DFT results

DFT (r2SCAN) gives AuIn2Ni (P-3m1) a Re ε_r at 633 nm wavelength of -7.2 and an imaginary part of the dielectric function at 633 nm of 16. r2SCAN+rVV10 gives Sr2AgSi (R3m) a Re ε_r at 633 nm wavelength of 1.9 and an imaginary part of the dielectric function at 633 nm of 7.9. DFT (r2SCAN) predicts that In3IrLa4 (P4/mmm) has a Re ε_r at 633 nm wavelength of -2.7 and an imaginary part of the dielectric function at 633 nm of 21. DFT (r2SCAN) predicts that Zr2Pt3CuSi4 (P-4m2) has a Re ε_r at 633 nm wavelength of 6.9 and an imaginary part of the dielectric function at 633 nm of 19.